Simulation summary

## ordered Sn0.5Ge0.5Pb3Se4 (space group #8)
PBE0-1/3 results
remark: doubtful: it includes the strain energy of another functional's geometry
energy of mixing from Pb3GeSe4 and SnPb3Se4 in the C2/m structure: -0.002 meV/atom